DFT results

[binary-encounter-Bethe (BEB) theory on Hartree-Fock orbitals with an ωB97M-V threshold] gaseous NbF5, name: niobium pentafluoride (remark: not checked against measurements; Hartree-Fock's electronic state may differ from DFT's): total electron-impact ionization cross section at 500 eV = 5.10 Å², total electron-impact ionization cross section at 1000 eV = 3.29 Å²
[r²SCAN+rVV10] amorphous SiOCN with 11% H (modelled as Si40O40N18C10H14), one NO molecule, at one cell's bottleneck, in a ring of 8 Si, 1 C, 2 N and 5 O atoms, centred 2.2 Å from the nearest atom of the undisturbed glass, closest contact O to H 2.24 Å (remark: not checked against measurements; the glass is a bond-switching model; the search can miss sites where the gas takes an electron or reacts; the top is approximate, as no saddle converged): barrier to permeation (highest point of the easiest path through the glass, relative to the free gas) = 0.02 eV, barrier to diffusion (highest point of the easiest path through the glass, relative to the lowest site) = 0.37 eV, zero-point correction to the barrier to permeation = 0.04 eV
[r²SCAN+rVV10] clean (110) facet of W, reaction Ta(NtBu)(NMe2)3 → C10H26N4Ta* + H* (by C-H scission; Ta(NtBu)(NMe2)3 = (tert-butylimido)tris(dimethylamido)tantalum) at a full inhibitor layer of butanethiol (bound by BuSH → C4H9* + S* + ½ H2; 2.7 per nm²), less one molecule per cell,, slab cell with a surface area of 1.48 nm² (remark: an unconfirmed saddle; the inhibitors move aside, over an unknown barrier): Bader charge of the reacting W atom at the transition state = 0.27 e, Bader charge of the reacting C atom at the transition state = 0.12 e, Bader charge of the reacting H atom at the transition state = -0.07 e
[ωB97M-V//ωB97X-D3(BJ)] gas-phase EI fragmentation LaCl2 + e⁻ → [LaCl]⁺ + Cl + 2e⁻ (remark: not checked against measurements): thermochemical threshold energy at 0 K = 10.80 eV
[r²SCAN + a Boltzmann size-effect model] Cu1 Ni2 Ti1 in Pmmn, (011) surface on top, [100] current flow, single-crystal, purely diffuse surfaces, a the shorter of the a and b axes (remark: not checked against measurements; its bulk resistivity comes from a calculation that missed its lab check): thin-film resistivity at 295 K (5 nm thick) = 18.2 μΩ cm, thin-film resistivity at 295 K (10 nm thick) = 14.3 μΩ cm, thin-film resistivity at 295 K (20 nm thick) = 12.2 μΩ cm
[r²SCAN+rVV10] bilayer of α-In2Se3-type Ga2S3 (fourfold side down) sliding from AbBcA BcCaB to AbBcA CaAbC stacking, site order: bottom to top, uppercase = anion (remark: not checked against measurements): magnitude of the electrostatic potential step across a lone α-In2Se3-type Ga2S3 layer on this lattice = 1.596 V, change in the electrostatic potential step (vacuum above minus below) = -17.7 mV, switchable 2D polarization (half the magnitude of the change in the vertical dipole per area) = 0.078 pC/m, interlayer binding energy (in AbBcA BcCaB stacking) = 16.38 meV/Å²
[RPBE] bcc W(110) / 3 atomic planes of Ta-terminated rock-salt TaN(111) / fcc Cu(111) junction, written from the bottom layer up, lattice-matched with 10:9:12 surface cells, strains up to 4.1%, close-packed rows misoriented by 0° at the lower interface and 29° at the upper (remark: the same calculation in r2SCAN missed its lab check; an idealized interface): work of adhesion (between the lower W and the TaN) = 5.69 J/m², work of adhesion (between the TaN and the upper Cu) = 3.19 J/m²
[r²SCAN ΔSCF] amorphous phase of InGaZnO4 (270 K/ps quench), O atom (neighbours Zn at 1.96 Å (which has 4 O), Zn at 1.98 Å (4 O), In at 2.05 Å (4 O); 2.93 Å from the defect) at an O vacancy (charge +2; the missing O was bonded to 1 In and 2 Zn; nearest metals Zn at 1.9 Å, Zn at 2.3 Å, In at 2.4 Å, Zn at 3.3 Å and In at 3.3 Å) (remark: not checked against measurements; a learned potential made the glass; without the cell's charged background, about 0.2 eV higher per unit of positive charge): core-level O 1s binding-energy shift (relative to its element's mean in the defect-free film) = -0.06 eV